| formula | symmetry | case | method | remark | result |
|---|---|---|---|---|---|
| Ir(111) with a quarter monolayer of O adsorbed at fcc hollows in a (2×2) pattern | - | C atom (bonded to 3 H and N; C-N 1.48 Å; one of 2 alike) of intact adsorbed AlH3(NMe3), coverage 0.98 per nm² | r²SCAN on r²SCAN+rVV10 geometries | at best metastable, as a reacted form is lower | Bader charge of C (ground state) 0.32 e; Bader charge of C (with the core hole, counting its charge) -0.79 e; adsorbate's gain of Bader electrons with the core hole (which overstates the charge transfer) 0.25 |
| MgO | Fm-3m | Pb on Mg's site, charge 0, atom: O with 5 Mg at 1.95 to 2.16 Å and 1 Pb at 2.34 Å, 2.3 Å from the defect | PBEsol ΔSCF on r²SCAN geometries | such values missed their lab check | core-level O 1s binding-energy shift (relative to the perfect crystal) -0.51 eV |
| Zn4SeS3 | P-43m | Pd on Zn's site, an ordered alloy | HSE06 | less sure for a partly filled d or f shell; a charge may not be stable; the host's gap may be too narrow | transition level above valence band (-1/-2) 2.74 eV; transition level below conduction band (-1/-2) 0.30 eV |
| ordered In0.25Al0.75P | P-43m | Ta_In center, an ordered alloy | r²SCAN with HSE06 band edges | spin-orbit coupling matters here, and is left out; less sure for a partly filled d or f shell; the host's gap may be too narrow | transition level above valence band (+2/+1) 0.75 eV; transition level below conduction band (+2/+1) 1.65 eV; transition level above valence band (+1/0) 1.30 eV; transition level below conduction band (+1/0) 1.10 eV |
| EtOH adsorbed on TiN(111), with a full layer of F in the places of the next N | - | coverage 1.08 per nm², intact | rev-vdW-DF2 | not checked against measurements; an idealized termination | adsorption energy (negative if bound) -0.23 eV |
| Cl/Cu(110) at a coverage of 11.2 atoms/nm² | - | recoil ejection of Cl from the surface, kick along the outward normal to the Cl atom, which has 2 Cl-Cu bonds to the surface and is outermost, 0.72 nm² cell at 0 K, one trajectory after a recoil of 4.817 eV | r²SCAN molecular dynamics | - | rise of the Cl (at 103.72 fs) 3.53 Å |
| theta-aluminum(III) oxide | - | H_i–H_i center, charge -1, spin 1/2, about C1 symmetry, nucleus: H with 1 O at 1.50 Å, part of the defect and with the most spin | PBEsol on HSE06 geometries | this charge is never the stable one | isotropic ¹H hyperfine coupling a 759 MHz; axial ¹H hyperfine coupling b (A∥ = a + 2b) 9.18 MHz; net spin on the atom (in its Voronoi cell) 0.478 electrons |
| clean C54-TiSi2(001) | - | surface Ti atom (bonded to 8 Si, and to Cl and Mo of the adsorbate; level with the adsorbate-free surface's top heavy atom) beside intact adsorbed MoOCl4, coverage 0.64 per nm² | r²SCAN on r²SCAN+rVV10 geometries | the thin slab distorts; the surface is metastable, as it has a lower form; partly dissociated, with a bond stretched by over 18%; at best metastable, as a reacted form is lower | Bader charge of Ti (ground state) 1.37 e; Bader charge of Ti (with the core hole, counting its charge) 0.96 e |
| fluorinated monoclinic ZrO2(-111), with 18.0 F per nm² | - | reaction Zr(N2H4)2* + 4 F* → Zr vacancy + ZrF4(N2H4)2(g) at a top Zr atom (originally bonded to 6 F; already out on the surface, 6.4 Å from its lattice site), in a rebuilt form of the surface, 1.33 nm² cell | HSE06-D3(BJ)//r²SCAN+rVV10 | not checked against measurements; includes a rearrangement of the surface; the surface has many rebuilt forms, and lower ones may exist; the surface is metastable, as it has a lower form | desorption energy of the etch product 3.63 eV |
| CNH(ads) → CN(ads) + H(ads) on Al-terminated NiAl(100) | - | - | harmonic transition-state theory on optB88-vdW//rev-vdW-DF2 | the same calculation in rev-vdW-DF2 missed its lab check on barriers | log10 of the forward rate constant in s⁻¹ (200 °C) -1.7; log10 of the forward rate constant in s⁻¹ (300 °C) 1.0; log10 of the forward rate constant in s⁻¹ (400 °C) 2.9; log10 of the backward rate constant in s⁻¹ (300 °C, per site at unit coverages) -0.7 |
| addition reaction WOF4 + N2H4 → W(NH2NH)(OH)F4 in the gas phase | - | - | CCSD(T)//ωB97X-D3(BJ) | not checked against measurements | reaction enthalpy at 298 K -22.9 kJ/mol |
| amorphous In-Ga-Zn-O (In:Ga:Zn = 3:1:2) | - | Ga atom (bonded to 4 O; 3.42 Å from the defect) at interstitial H (charge +1; as a hydroxyl; nearest metals Zn at 2.4 Å, Zn at 2.5 Å, Zn at 2.7 Å, Zn at 2.8 Å and Ga at 3.1 Å) | LAK on r²SCAN geometries | such values missed their lab check; a learned potential made the glass | quadrupole coupling C_Q of ⁷¹Ga 8.3 MHz |